First-principles data

When silver sesquioxide (Ag₂O₃) (#43) is calculated with PBE, the bulk modulus is 71 GPa.
When Cs3Au3SbP (R3m) is calculated with r²SCAN+rVV10, the volume is 34 Å³ per atom.
We ran PBE on U₂BC (#63) and found that its net magnetic moment is 0.0 μB per atom.
When Rb₃Cu₈S₆ (#12) is calculated with PBE, the formation energy is -0.5 eV per atom.
When cobalt sulfoantimonide (CoSbS) (#198) (gap: own, wavelength: 589, thickness: 500) is calculated with r²SCAN with independent particles and r²SCAN's gap, at long wavelengths, the long-wave refractive index by independent particles is 4.54 and the long-wave birefringence by independent particles is 0.000.
When yttrium oxytelluride (Y₂O₂Te) (#139) is calculated with r²SCAN+rVV10, the formation energy is -3.3 eV per atom.
We ran r2SCAN on NaMgPt₂Zn₄ (#123) and found that its volume is 15 Å³ per atom.
When YHfF₇ (#63) is calculated with TASK, the theoretical excess of the least direct gap over the band gap in TASK is 0.00 eV.
When Mg₅TeO₆(TeO₃)₂ (#146) is calculated with r²SCAN+rVV10, the density is 4.61 g/cm³, the energy above competing phases is 33 meV/atom and the cohesive energy is 4.68 eV/atom.
We ran r2SCAN on Pt₂HfGa (#63) and found that its formation energy is -1.0 eV per atom.
When LiLuGe2O6 (P312) is calculated with r2SCAN, the formation energy is -2.4 eV per atom.
When LaB3O6 (R3) is calculated with r2SCAN, the theoretical band gap is 5.3 eV.
We ran r2SCAN on BaCuZnAs₂ (#119) and found that its density is 6.32 g/cm³, its cohesive energy is 3.32 eV/atom and its states at Fermi level is 0.40 per eV per atom.
We ran r2SCAN on Cs₂Ag₂ZrTe₄ (#21) and found that its density is 5.31 g/cm³, its energy above competing phases is -50 meV/atom and its cohesive energy is 3.39 eV/atom.
We ran HSEsol on NaLiTl2Te4 (I-42m) and found that its formation energy is -0.4 eV per atom.
We ran r2SCAN on Cs₃Al₂F₉ (#160) and found that its electronic permittivity by r2SCAN is 2.06.
When Ca₂CrO₄ (#62) is calculated with r²SCAN+U, the volume is 14 Å³ per atom.
We ran r²SCAN+U on Cs₃CoO₃(O₂) (#2) and found that its density is 4.44 g/cm³.
We ran r2SCAN on LiCaAs (#62) and found that its net magnetic moment is 0.0 μB per atom.
We ran r²SCAN+rVV10 on Tl₄BaSnTe₄ (#166) and found that its formation energy is -0.6 eV per atom.
When Fe₂S (#63) is calculated with r²SCAN+rVV10, the density is 5.11 g/cm³, the energy above competing phases is 156 meV/atom, the cohesive energy is 4.51 eV/atom and the states at Fermi level is 0.57 per eV per atom.
We ran HSE06 on KCuF₂ (#141) and found that its volume is 17 Å³ per atom.
When Rb₂LiAlF₆ (#164) is calculated with r2SCAN, the theoretical band gap is 8.2 eV.
We ran HSE06 on disodium sulfite (Na₂SO₃) (#147) and found that its net magnetic moment is 0.0 μB per atom.